Calculated properties

Crystal, Space group, System, Functional, Remark, Result
VTiO4, #119, initial space group Imm2, r2SCAN, -, average DOS within approximately ±0.4 eV of the Fermi level 0.419 states/eV per atom; DOS spin polarization near EF 98.71 %; maximum site-projected spin moment 0.832 μ_B
NbZrO4, #18, -, PBEsol, "doubtful: a missing or small moment may come from starting with too little spin, or none", average DOS within approximately ±0.4 eV of the Fermi level 0.482 states/eV per atom
Ti3C2Si, P63/mmc, -, LAK, -, average DOS within approximately ±0.4 eV of the Fermi level 0.299 states/eV per atom
Re2MoO9, P-3m1, -, SCAN, -, average DOS within approximately ±0.4 eV of the Fermi level 0.181 states/eV per atom
Ti2MnO4 spinel, -, "+3% [001] uniaxial strain, lateral dimensions fixed", PBEsol, -, "average DOS within approximately ±0.4 eV of the Fermi level 0.537 states/eV per atom; DOS spin polarization near EF -38.92 %; maximum site-projected spin moment 4.125 μ_B; strain energy per atom 6.513 meV atom⁻¹; uniaxial stress (+ tensile, − compressive) 6.887 GPa"
NiCo3RuSi10, #8, -, PBEsol, -, average DOS within approximately ±0.4 eV of the Fermi level 0.352 states/eV per atom
Ni7PdGe7Si, #6, -, PBE, -, average DOS within approximately ±0.4 eV of the Fermi level 0.346 states/eV per atom
SnCd2Zn3O6, P3m1, -, LDA, -, average DOS within approximately ±0.4 eV of the Fermi level 0.076 states/eV per atom
Ti8Si5Ge3, Cm, at 8 GPa, LDA, -, average DOS within approximately ±0.4 eV of the Fermi level 0.561 states/eV per atom
Pt5Te4, #14, at the lattice parameters of Pt5Se4, r2SCAN, -, average DOS within approximately ±0.4 eV of the Fermi level 0.289 states/eV per atom
Ti3Ta3Al2C4, P-3m1, +3% shear strain between [1-100] and [0001], PBEsol, -, average DOS within approximately ±0.4 eV of the Fermi level 0.312 states/eV per atom; strain energy per atom 5.671 meV atom⁻¹; shear stress 4.738 GPa
Ag7CuNi4Sn4, Pm, "+2% biaxial strain in the (010) plane, other dimensions held", LDA, -, average DOS within approximately ±0.4 eV of the Fermi level 0.474 states/eV per atom